| Crystal | Space group | Method | Result |
|---|---|---|---|
| SrAg2GeS4 | I222 | DFT (PBEsol) | formation enthalpy -0.77 eV atom⁻¹ |
| HfCu5Al | P4/mmm | hybrid DFT (HSE06) | calculated bandgap energy 0.00 eV |